DFT results

We ran r2SCAN on Fe (space group Im-3m, No. 229) (under [110] uniaxial tensile stress) (remark: functionals differ widely for this metal; past the first instability in PBEsol) and found that its true tensile stress at 30% strain is 36.2 GPa, its true tensile stress at 32.5% strain is 36.4 GPa, its true tensile stress at 35% strain is 36.2 GPa and its true tensile stress at 37.5% strain is 35.6 GPa.
We ran HSE06 on Na on Ga's site in beta-Ga2O3 (space group C2/m) (on the 4i site with 6 O neighbours at a mean 1.99 Å) and found that its sodium displacement from the lattice site in the +1 charge state is 0.07 Å, its nearest-neighbor Na-O distance (charge state 0) is 2.10 Å and its sodium displacement from the lattice site in the 0 charge state is 0.06 Å.
When an In atom (bonded to 5 O; 3.70 Å from the defect) at interstitial H (charge -1; as H on metal; nearest metals Zn at 1.7 Å, Zn at 1.8 Å, Zn at 1.9 Å, Ga at 3.5 Å and In at 3.5 Å) in In-Ga-Zn oxide (amorphous, 2:1:3 metal atomic ratio) is calculated with LAK on r2SCAN geometries (remark: such values missed their lab check, which had only other elements; a learned potential made the glass; usually not the lowest form at this charge; includes a lasting rearrangement of the glass), the nuclear quadrupole interaction constant C_Q(¹¹⁵In) is 299 MHz.
We ran one-shot HSE06 on r2SCAN+rVV10 orbitals and geometries on a freestanding HfO2 membrane with (100) faces and 6 cation layers, derived from the polar oIII polymorph (Pca2_1) (spontaneous polarization along c, 1×2 cell, bare surfaces, 1 Hf replaced by Ce per 51 Å² cell, dopants in the outermost cation plane) (remark: not checked against measurements; includes a lasting rearrangement of the host) and found that its solution energy per cerium atom from fluorite CeO2, releasing monoclinic HfO2 is -0.418 eV per Ce.